- CaHf2N3 in P-3m1, (01-12) surface: r2SCAN electron work function 1.7 eV
- Zr2SiAsSe2 in Pmmm, (011) surface: r2SCAN electron work function 5.0 eV
- Mo2GaB2 in I-4m2, (001) surface: r2SCAN electron work function 4.0 eV
- Ni$_2$O$_7$Y$_2$ in Fd-3m, (110) surface plane, no spin: r2SCAN+U electron work function 3.6 eV
- Ti2TaC3 in Immm, (001) surface: r2SCAN electron work function 3.9 eV
- Nb$_8$O in Fmmm, (110) surface plane: r2SCAN electron work function 4.4 eV
- CrMg$_2$N$_3$ in P-1, (-111) surface plane: r2SCAN electron work function 3.8 eV
- B20 CoSi in P213, (110) surface, no spin: r2SCAN electron work function 5.1 eV [observed: CoSi (P213): work function 4.87 eV (polycrystal)]
- LaPt$_9$Y$_2$ in R-3m, (10-14) surface plane: r2SCAN electron work function 3.7 eV
- LuInZr2N2 in P63/mmc, (10-12) surface: r2SCAN electron work function 3.3 eV
- AcRhSi$_3$ in C2/m, (111) surface plane: r2SCAN electron work function 3.4 eV
- PW$_2$ in P2$_1$/m, (011) surface plane: r2SCAN electron work function 4.2 eV
- double perovskite Ba$_2$NaO$_6$Os, (111) surface plane: r2SCAN electron work function 2.5 eV
- tetragonal BCr, (001) surface plane: r2SCAN electron work function 4.1 eV [observed: BCr (Cmcm): work function 3 eV (thermionic emission)]
- NiHoGe3 in Cmmm, #65, (131)-oriented surface, no spin: r2SCAN electron work function 4.1 eV
- CaNiSi2 in Cmcm, (131) surface, no spin: r2SCAN electron work function 3.9 eV
- orthorhombic GeRh, (011) surface plane: r2SCAN electron work function 4.6 eV
- FePd$_3$ in P-3m1, (0001) surface plane: r2SCAN electron work function 4.8 eV
- HfPd in Cmcm, (110) surface plane: r2SCAN electron work function 4.3 eV
- BeNiPd in P4/nmm, (001) surface plane: r2SCAN+rVV10 electron work function 4.7 eV
- η2-AlCu, (20-1) surface plane: r2SCAN electron work function 4.2 eV
- Ni$_2$ScZr$_2$ in R-3, (10-10) surface plane, no spin: r2SCAN electron work function 3.7 eV
- Ac$_3$C$_4$Ir in C2/m, (100) surface plane: r2SCAN+rVV10 electron work function 3.0 eV
- LuTi2N2 in Immm, (011) surface: r2SCAN electron work function 3.7 eV
- InMgPd in F-43m, (110) surface plane: PBEsol electron work function 4.0 eV
- BiPd$_3$ in Pmma, (221) surface plane: r2SCAN electron work function 4.5 eV
- Sr2NbO4 in I4/mmm, (102) surface: r2SCAN+rVV10 electron work function 2.8 eV
- C$_4$HfWZr$_2$ in P6$_3$mc, (10-10) surface plane: r2SCAN electron work function 3.8 eV
- Al$_2$GaHf in P4/mmm, (212) surface plane: r2SCAN electron work function 4.2 eV
- CuNi$_2$Te$_2$ in Pmm2, (010) surface plane, no spin: r2SCAN+rVV10 electron work function 4.6 eV
- Cu$_7$Nb$_3$O$_{18}$Ta$_2$V in C2/m, (110) surface plane: r2SCAN electron work function 4.3 eV
- NbOs$_2$Ta$_2$ in I4/mmm, (105) surface plane: r2SCAN electron work function 4.5 eV